Simulation summary

Compound; System; Theory; Remark; Result
dissociation step MoO2(NH3)Cl(ad) → MoO2Cl(ad) + NH3(ad) on β-Mo2N(001) with mixed Mo/N termination; -; optB88-vdW//rev-vdW-DF2; "this method puts whole depositions too far uphill; the program warned about an electronic state"; energy of reaction with all species adsorbed separately -0.06 eV
surface step CH3CCHC(CH3)O* + O* → CH3CCHC(CH2)O* + OH* on the (110) face of molybdenum; -; optB88-vdW//rev-vdW-DF2; not checked against measurements; energy of reaction with all species adsorbed separately 0.64 eV
bare ruthenium(0001); "reaction [C6H6N]* + Ru(cymene)(chd) → [C6H6N]Ru(cymene)* + chd (Ru(cymene)(chd) = (1,3-cyclohexadiene)(p-cymene)ruthenium) at a full inhibitor layer of aniline (bound by aniline → C6H6N* + ½ H2; 1.9 per nm²), less one molecule per cell,, 1.57 nm² supercell"; optB88-vdW//r²SCAN+rVV10; "not checked against measurements; the separated products may be too high"; reaction energy between isolated reactants and isolated products -1.01 eV
cleavage of hydrogen from surface-bound CHNH, with CNH and H both staying adsorbed, on NbSi2(10-12) terminated by silicon; -; r²SCAN+rVV10//rev-vdW-DF2; not checked against measurements; energy of reaction with all species adsorbed separately -0.21 eV
bare copper(111); reaction HfCp2Me2 → HfC11H13* + CH3* (HfCp2Me2 = bis(cyclopentadienyl)dimethylhafnium), 0.88 nm² supercell; r²SCAN+rVV10; not checked against measurements; ΔE, separated reactants → adsorbed products -0.92 eV
amorphous SiO2 with 4.1 OH/nm²; reaction O-H* + APTES → O-Si(OEt)2(C3H8N)* + EtOH (APTES = (3-aminopropyl)triethoxysilane), 1.45 nm² supercell; r²SCAN+rVV10; "not checked against measurements; one patch of a glass that a learned potential made; the slab has a lower form"; "ΔE, separated reactants → adsorbed products -1.28 eV; reaction energy between isolated reactants and isolated products -1.00 eV; E(separated products) − E(separated reactants), with the surface annealed -1.13 eV; byproduct desorption energy, E_des 0.29 eV"
BOC(CF3)(CHC(CF3)(O))* → hfac* + B* on the Ir(211) surface; hfac: hexafluoroacetylacetonate; optB88-vdW//rev-vdW-DF2; not checked against measurements; energy of reaction with all species adsorbed separately 0.47 eV
loss of one Cl atom from adsorbed SiCl2 to the surface, forming SiCl* and Cl*, on Si-terminated MoSi2(112) in the tetragonal phase; -; RPBE//rev-vdW-DF2; "not checked against measurements; the surface itself rearranges"; energy of reaction with all species adsorbed separately -0.37 eV
bare TiN(100) surface; "reaction [C5H7O2]* + Mo(NMe2)4 → NMe2* + [C5H7O2]Mo(NMe2)3* (Mo(NMe2)4 = tetrakis(dimethylamido)molybdenum) at a full inhibitor layer of acetylacetone (enol) (bound by Hacac → C5H7O2* + ½ H2; 3.4 per nm²), less one molecule per cell,, 1.78 nm² supercell"; optB88-vdW//r²SCAN+rVV10; "not checked against measurements; other bonds change too"; ΔE, separated reactants → adsorbed products 0.18 eV
loss of one I atom from adsorbed SiCl2I to the surface, forming SiCl2* and I*, on Si-terminated WSi2(112) in the tetragonal phase; -; RPBE//rev-vdW-DF2; not checked against measurements; energy of reaction with all species adsorbed separately -0.32 eV
bare Si(100), with buckled dimers (p(2×2)); reaction Si3H8 → Si2H5* + SiH3*, 1.18 nm² cell; rev-vdW-DF2//r²SCAN+rVV10; not checked against measurements; ΔE, separated reactants → adsorbed products -2.36 eV
C2_ads → 2 C_ads on CoAl(110) (Al/Co-term.); -; RPBE//rev-vdW-DF2; "not checked against measurements; the program warned about an electronic state"; energy of reaction with all species adsorbed separately -0.10 eV
amorphous Al2O3 with 7.2 OH/nm²; "reaction BuNH2 → C4H10N* + H* (by N-H scission; BuNH2 = butylamine), 1.11 nm² supercell"; ωB97M-V//r²SCAN+rVV10; "not checked against measurements; one patch of a glass that a learned potential made; the slab has a lower form"; ΔE, separated reactants → adsorbed products -0.41 eV
elementary step CCHCHCO* → CCHCHC* + O* on O-covered Rh(111) with 6.0 preadsorbed O atoms per nm²; surface cell area 1.01 nm²; r²SCAN+rVV10//rev-vdW-DF2; "not checked against measurements; the layer rearranges into a higher form than its reference, and a lower one may exist; the slab's lower magnetic state isn't used"; energy of reaction with all species adsorbed separately 0.21 eV
otherwise H-covered Ge(001)-(2×1) with an in-plane strain of +1.5%; "reaction Cl* + H* → HCl(g) (recombinative desorption; both atoms leave one Ge atom) with both atoms from the first of two neighbouring top atoms that aren't dimerised (GeH-Cl and GeH-H), 2.64 nm² surface cell"; RPBE//r²SCAN+rVV10; not checked against measurements; "E_rxn to fully separated products 0.89 eV; surface reaction energy excluding product desorption 0.93 eV; E_des (product) -0.04 eV"
AlN(0001), with NH2 on three in four of the top Al atoms and NH3 on the rest; reaction N-H* + hexyne → N-(hexyne·H)* (hexyne = 3-hexyne), 1.00 nm² cell; optB88-vdW//r²SCAN+rVV10; "not checked against measurements; the polar slab has an unscreened field"; adsorbed-product state energy with respect to the isolated reactants (with annealing of the surface) -0.42 eV